{"compound": "Al on Ga's site with added H near the interface of amorphous Al2O3 on β-Ga2O3(-201)", "system": "7.0 Å into the β-Ga2O3 from interface 1", "method": "HSE06", "remark": "one site in one model; its depth differs with its charge; not checked against measurements", "binding energy (positive if bound) relative to interstitial H 4.3 Å into the β-Ga2O3 (Fermi level at the VBM of β-Ga2O3) [eV]": 0.02, "binding energy (positive if bound) relative to interstitial H 4.3 Å into the β-Ga2O3 (Fermi level at mid-gap of β-Ga2O3) [eV]": 0.02, "binding energy (positive if bound) relative to interstitial H 4.3 Å into the β-Ga2O3 (Fermi level at the CBM of β-Ga2O3) [eV]": 0.02}